DFT results

With r2SCAN+rVV10, we obtain for S substituting for O in pyrite-type PbO2 (Pa-3) (1 in 32) a theoretical occupied-unoccupied gap of 0.077 eV. With PBEsol, we obtain for S substituting for F in Fr2NaRhF6 (Fm-3m) (1 in 18) a theoretical occupied-unoccupied gap of 0.000 eV. Calculations on Si_Ga (site 5 of 7) in monoclinic Ga7As3Sb4 (Cm, monoclinic) (1 in 21) with HSE06 yield a theoretical occupied-unoccupied gap of 0.000 eV. With HSE06, we obtain for Sr2LuBiO6 (P21/c) a theoretical occupied-unoccupied gap of 3.594 eV. With LDA, we obtain for Br_Te (3-fold site) in rhombohedral Sb4Te3 (R-3m, rhombohedral) (1 in 12) a theoretical occupied-unoccupied gap of 0.000 eV. With r²SCAN, we obtain for Nb4AsP3 (Pc) (remark: doubtful) a theoretical occupied-unoccupied gap of 0.152 eV. Calculations on Si_Bi (site 2 of 3) in nevskite (bismuth monoselenide) (16.7% Si) with HSE06 yield a theoretical occupied-unoccupied gap of 0.000 eV. With HSE06+D3(BJ), we obtain for Ta substituting for V in H2VO3 (C2/c) (12.5% Ta) a theoretical occupied-unoccupied gap of 0.000 eV, a total magnetic moment per cell of 8 Bohr magnetons and a largest local magnetic moment (spin contribution) of 1.144 Bohr magnetons. Calculations on Mn_As (6-fold site) in monoclinic arsenic(III) selenide (As2Se3) (C2/m, monoclinic) (1 in 12) with GW (G0W0 from r2SCAN) yield a theoretical occupied-unoccupied gap of 0.503 eV. With PBEsol, we obtain for rhombohedral Cd4SSe2Te (R3m, rhombohedral) a theoretical occupied-unoccupied gap of 0.000 eV. With PBEsol, we obtain for Au_Ag in tetragonal BaAgBi (P4/nmm, tetragonal) (1 in 8) a theoretical occupied-unoccupied gap of 0.000 eV. With SOGGA, we obtain for W substituting for Cu in Cu3N (Pm-3m) (1 in 24) (remark: doubtful: the moment doesn't fit the electron count, so bands are partly filled on this k-mesh) a theoretical occupied-unoccupied gap of 0.000 eV.